First-principles data

According to HLE16, YLiSTe [P3m1] has a mean electronic dielectric constant ε∞ of 5.108, a directionally averaged long-wavelength refractive index of 2.260 and a birefringence (ne − no) of -0.443.

According to r2SCAN+D4, B7NSb6 [R3] has a mean electronic dielectric constant ε∞ of 11.82 and a directionally averaged long-wavelength refractive index of 3.438.

According to LDA, Fe2P-type BaCl2 has a mean electronic dielectric constant ε∞ of 3.356, a directionally averaged long-wavelength refractive index of 1.832 and a birefringence (ne − no) of -0.024. As measured, BaCl2 (monoclinic) has a refractive index of 1.736 (at 589 nm).

At the PBEsol level, AcLaLi4KCsAs4 [Cm] (remark: doubtful) shows a mean electronic dielectric constant ε∞ of 9.282 and a directionally averaged long-wavelength refractive index of 3.047.